First-principles data

[r2SCAN] AgMgVO4 (space group Pnma), neutral Mg vacancy, Mg-rich: unrelaxed formation energy = 9.24 eV
[r²SCAN+rVV10] Cs6GaSb3 (space group P2_1/m), V_{Cs}^0, Wyckoff 2e, x = 0.74, y = 0.25, z = 0.22, cesium-rich growth conditions: unrelaxed formation energy = 1.60 eV, change of net moment = 0.9 μB
[r2SCAN] ordered Hf0.75Zr0.25O2 (space group P1), V_{O}^0, 1a position, fractional coordinates 0.81, 0.25, 0.7, oxygen-rich environment: unrelaxed formation energy = 6.59 eV, change of net moment = 0.0 μB
[r2SCAN] YCu2Si2 (space group I4/mmm), neutral Y vacancy, Y-rich: unrelaxed formation energy = 4.70 eV, change of net moment = 0.0 μB
[r2SCAN] Ba4Ir3O10 (space group P2_1/c), V_{Ir}^0, 2a position, fractional coordinates 0, 0, 0, iridium-rich environment: unrelaxed formation energy = 3.41 eV, change of net moment = 5.1 μB
[r2SCAN] Nb2OsB2 (space group P4/mnc), neutral Os vacancy, Os-rich: unrelaxed formation energy = 2.49 eV, change of net moment = 0.0 μB
[r2SCAN] ordered Ge0.125Si0.875 (space group P-43m), V_{Ge}^0, germanium-rich environment: unrelaxed formation energy = 4.15 eV, change of net moment = 0.0 μB
[r2SCAN] Ni3PdSi4 (space group P2_1/m), V_{Si}^0, Wyckoff 2e, x = 0.2, y = 0.25, z = 0.04, silicon-rich growth conditions: unrelaxed formation energy = 1.50 eV, change of net moment = 0.0 μB